Computed values

Within r2SCAN+rVV10//rev-vdW-DF2, cyclo[CH(O)CHCHCHCHCH]* → cyclo[CCH(O)CHCHCHCH]* + H* on Mo(111) (remark: not checked against measurements) is found to have a reaction energy with each species adsorbed separately of -0.31 eV. RuF5* + Al* → RuF4* + AlF* on Ru(0001) was studied in rev-vdW-DF2 (remark: this method puts whole depositions too far uphill), where its reaction energy with each species adsorbed separately equals -1.99 eV.